Calculated properties

rev-vdW-DF2 on r²SCAN+rVV10 geometries run on one Br atom on free-standing graphene with a Stone-Wales defect, at the transition state for passing through (remark: bonds of the sheet break open) finished: net spin magnetisation = 1 μB
DFT-HSE06 run on Cl added to a regular C-C bond near the SiO2/4H-SiC polar-face interface (model 4), 1.1 Å into the 4H-SiC from its (0001) silicon-face interface with SiO2 (interface 1) (remark: one site in one model; the passivant doesn't stay bonded at the defect; the defect moves or rebonds away from this site) finished: net spin moment of the cell at charge +1 = 0.00 μB, closest-neighbor bond length of the Cl atom, to C, charge state +1 = 1.703 Å, IAO charge of the Cl atom, charge state +1 = 0.16 e
DFT-HSE06 run on a Si vacancy near the interface of Si3N4 on Si(111), 7.0 Å into the Si from interface 1, at a site bonded to 4 Si (remark: one site in one model) finished: net spin moment of the cell at charge +2 = 0.00 μB, shortest distance between Si atoms on opposite sides of the vacancy, charge state +2 = 3.74 Å
DFT-HSE06 run on V_O + 2 H near the a-ZrO2/a-Al2O3 interface, within non-crystalline Al2O3, 0.1 Å from interface no. 1 (remark: one site in one model) finished: net spin moment of the cell at charge +2 = 0.00 μB
DFT-HSE06 run on interstitial O near the interface of amorphous Al2O3 on amorphous InGaZn4O7, 4.4 Å into the amorphous Al2O3 from interface 1, bonded to 3 Al at charge +2, bonded to 4 Al at charge -2 (remark: one site in one model; the defect moves or rebonds away from this site; its depth differs with its charge) finished: net spin moment of the cell at charge +2 = 0.00 μB, closest-neighbor bond length of the O atom, to Al, charge state +2 = 1.782 Å, IAO charge of the O atom, charge state +2 = -0.89 e
DFT-HSE06 run on N dangling-bond site backed by two Si with F added, close to the Si3N4/polar-Al0.25Ga0.75N interfaces, Si3N4/Al0.25Ga0.75N interface #2 (N-polar, (000-1)), 1.8 Å on the amorphous Si3N4 side (remark: one site in one model; the passivant doesn't stay bonded at the defect; the defect moves or rebonds away from this site) finished: net spin moment of the cell at charge -2 = 0.00 μB, closest-neighbor bond length of the F atom, to Si, charge state -2 = 1.717 Å, IAO charge of the F atom, charge state -2 = -0.54 e
DFT-HSE06 run on N-vacancy–2F complex near the interface of a Si2N2O overlayer on Si(001), in the silicon, 0.2 Å away from interface 1 (remark: one site in one model) finished: net spin moment of the cell at charge 0 = 1 μB, Hirshfeld spin population of the most spin-polarized atom, Si, charge state 0 = 0.20 μB
DFT-HSE06 run on Si on Hf's site near the interface of HfO2 on Si(001), within the amorphous HfO2 layer, 3.1 Å from its boundary with the upper (001) face of Si (interface 1), bonded neighbors of the site: 6 O (remark: one site in one model) finished: net spin moment of the cell at charge 0 = 0.00 μB, closest-neighbor bond length of the Si atom, to O, charge state 0 = 1.674 Å, IAO charge of the Si atom, charge state 0 = 1.67 e
DFT-HSE06 run on near-interface P–H complex (P on the Si site) in Si4O5N2/Si(001), in the silicon, 1.0 Å away from interface 1 (remark: one site in one model) finished: net spin moment of the cell at charge 0 = 0.00 μB
DFT-HSE06 run on an O vacancy with 2 N in place of 2 O beside it near the interface of amorphous HfO2 on amorphous In2O3, 6.5 Å into the amorphous In2O3 from interface 1 (remark: one site in one model; involves a charge at which two N have bonded as N2 or its anion; the defect moves or rebonds away from this site) finished: net spin moment of the cell at charge +5 = 1 μB, Hirshfeld spin population of the most spin-polarized atom, N, charge state +5 = 0.34 μB
DFT-HSE06 run on N vacancy with added F near the Al2SiO5/GaN(0001) interface, Al2SiO5/GaN interface 2, nitrogen-polar (000-1) orientation of the GaN, 0.8 Å into the GaN (remark: one site in one model) finished: net spin moment of the cell at charge +2 = 0.00 μB, closest-neighbor bond length of the F atom, to Ga, charge state +2 = 2.028 Å, IAO charge of the F atom, charge state +2 = -0.43 e
HSE06-D3(BJ) on r²SCAN+rVV10 geometries run on one NO molecule on free-standing monolayer h-BN with a ten-atom, two-ring pore whose 8 edge atoms are each terminated by one H, the relaxed defect's two sides differ, and one is called the upper, in its physisorption well on the way out below finished: net spin magnetisation = 1 μB, calculated Γ–Γ electronic gap with 94 membrane atoms per supercell = 2.82 eV